Computed values

We ran ωB97M-V/SMD//B3LYP-D4 on the first transition state in the aqueous cleavage of the Si-Si bond of SiF-Si at a corner of a ten-atom cage cut from silicon and capped with H, as on a (111) face (a cluster model of silicon) by HF2⁻ with NH4⁺ (3 further explicit waters, etchant at 1 mol/L, its parts already together, associative path; at this point: Si-F forms and H transfer) and found that its Si-Si Wiberg bond order (bond to the leaving group) is 0.88, its intrinsic atomic orbital charge on the central Si is 0.69 e, its intrinsic atomic orbital charge on the leaving Si is 0.12 e and its Si-F Wiberg bond order (forming bond) is 0.14.